First-principles data

Task: estimate the r²SCAN result for HfZrGe₂O₈ [I4̄m2] (-3% (100) biaxial strain).
Answer: lattice constant c 6.079 Å, density 6.703 g/cm³, mean distance to the nearest neighbour 1.774 Å, shortest distance from Zr to its first shell of neighbours 2.059 Å, longest distance from Zr to its first shell of neighbours 2.291 Å and strain normal to the (100) plane 1.887 %

Q: What does SevenNet-l3i5 (machine-learned potential) give for RbMgCsF₄ [I4mm]?
A: The bulk modulus is 30 GPa.

Task: estimate the r²SCAN result for Cu₃Ni₃Sn₂ [Fmmm] (-3% (100) biaxial strain) (remark: without LO-TO splitting).
Answer: highest zone-center phonon frequency 264 cm-1

Q: What does N12-SX give for SrAg2Se2 [P-3m1]?
A: The computed smallest direct gap is 1.422 eV.